Formula	System	Method	Remark	Result
reaction Co(iPr-amd)2* → Co(iPr-amd)* + iPr-amd* on Co/Si-terminated CoSi(100)	iPr-amd: N,N'-diisopropylacetamidinate	harmonic transition-state theory on rev-vdW-DF2	this method missed its lab check on barriers; close to its periodic image, so may depend on the cell's size; no saddle was found on the path	log₁₀(k_−1/s⁻¹), reverse step, per site with θ = 1 for each reacting adsorbate, T = 300 °C 4.7
the reaction SiH2Br2* → SiHBr2* + H* on Si-terminated C49-TiSi2(021) (axes a < c < b)	-	harmonic transition-state theory on RPBE//rev-vdW-DF2	the path may rise further; only an estimate, as no saddle converged	log₁₀(k_−1/s⁻¹), reverse step, per site with θ = 1 for each reacting adsorbate, T = 300 °C 0.9; log10 of the reaction probability per incident gas molecule at 300 °C -12.1
SiHCl3* → SiHCl2* + Cl* on O-precovered, Si-terminated tetragonal MoSi2(112) (12.1 O/nm²)	supercell area of 1.24 nm²	harmonic transition-state theory on RPBE//rev-vdW-DF2	the surface itself rearranges; the layer has a lower arrangement that the search missed; may include a further rebuilding of the surface; the barrier may be too low, as DFT didn't follow the whole path	log₁₀(k_−1/s⁻¹), reverse step, per site with θ = 1 for each reacting adsorbate, T = 300 °C 2.8
SiH2Cl–H bond-breaking step SiH3Cl* → SiH2Cl* + H* on Si-terminated Mo3Si(110) with 3.7 PF3 nm⁻² preadsorbed	supercell area of 1.35 nm²	harmonic transition-state theory on RPBE//rev-vdW-DF2	the layer rearranges into a higher form than its reference, and a lower one may exist	log₁₀(k_−1/s⁻¹), reverse step, per site with θ = 1 for each reacting adsorbate, T = 300 °C 9.3; decadic logarithm of the reactive sticking coefficient at 300 °C in the absence of blocking by the layer -7.9